Simulation summary

Compound  Symmetry  Theory  Calculated Eg [eV]
rhombohedral AlBIn2O6  No. 155  GW (G₀W₀@PBE)  3.79